crystal  space group  method  shear modulus μ [GPa]  Young's modulus E [GPa]  expt.
TiTaSbO6  #9  r2SCAN+U  69  174  -
GaSiSe3  R-3  r2SCAN+rVV10  20  51  -
Ca3AlSb3  #62  r2SCAN+rVV10  28  68  shear modulus = 24.6 GPa (speed of sound)
Zn3Ru4O12  Im-3  r2SCAN  93  246  -
Zr4Co2Cd2In3  #10  r2SCAN  50  127  -
CaGdPt4  #216  r2SCAN  67  177  -
NdTe3  #63  r2SCAN  19  48  -
VFe6Ge  #166  r2SCAN  75  194  -